DFT results

When a (1 1 0)-oriented Pd<sub>5</sub>Ni surface (space group P4/mmm) (7.7 Å thin film) is calculated with PBEsol, the magnetic moment per atom is 0.37 μ_B/atom. We ran r2SCAN on a (0 1 0)-oriented Ni<sub>5</sub>Si surface (space group Cmmm) (15.3 Å thin film) and found that its magnetic moment per atom is 0.30 μ_B/atom. When Mn<sub>2</sub>Co<sub>4</sub>AlSi (space group C2/m) is calculated with PBEsol, the magnetic moment per atom is 1.12 μ_B/atom. We ran PBEsol on Fe4Co2SnSi (space group P-4m2) and found that its magnetic moment per atom is 1.25 μ_B/atom.